Simulation summary

formula, space group, method, result
trigonal Cu2ScAlO4, No. 164, r2SCAN, Cu RMS displacement per axis at 298 K 0.107 angstrom; Sc RMS displacement per axis at 298 K 0.077 angstrom; Al RMS displacement per axis at 298 K 0.067 angstrom; O RMS displacement per axis at 298 K 0.073 angstrom
Ba3GaO4F, I4/mcm, r2SCAN, Ba RMS displacement per axis at 298 K 0.100 angstrom; Ga RMS displacement per axis at 298 K 0.077 angstrom; O RMS displacement per axis at 298 K 0.120 angstrom; F RMS displacement per axis at 298 K 0.125 angstrom
orthorhombic gadolinium orthoaluminate, -, r2SCAN, Gd RMS displacement per axis at 298 K 0.062 angstrom; Al RMS displacement per axis at 298 K 0.056 angstrom; O RMS displacement per axis at 298 K 0.068 angstrom
monoclinic Na3TiCl6 (sodium hexachlorotitanate(III)), No. 14, r²SCAN+U, Na RMS displacement per axis at 298 K 0.190 angstrom; Ti RMS displacement per axis at 298 K 0.117 angstrom; Cl RMS displacement per axis at 298 K 0.158 angstrom
cubic IrSbTe, No. 198, r2SCAN, Ir RMS displacement per axis at 298 K 0.055 angstrom; Sb RMS displacement per axis at 298 K 0.060 angstrom; Te RMS displacement per axis at 298 K 0.060 angstrom
tetragonal ZrS (zirconium monosulfide), No. 129, r2SCAN, Zr RMS displacement per axis at 298 K 0.092 angstrom; S RMS displacement per axis at 298 K 0.090 angstrom
bandylite (Cu[B(OH)4]Cl), -, r2SCAN, Cu RMS displacement per axis at 298 K 0.103 angstrom; H RMS displacement per axis at 298 K 0.168 angstrom; B RMS displacement per axis at 298 K 0.096 angstrom; O RMS displacement per axis at 298 K 0.108 angstrom; Cl RMS displacement per axis at 298 K 0.128 angstrom
tetragonal LiUN2, No. 141, r2SCAN, Li RMS displacement per axis at 298 K 0.125 angstrom; U RMS displacement per axis at 298 K 0.055 angstrom; N RMS displacement per axis at 298 K 0.083 angstrom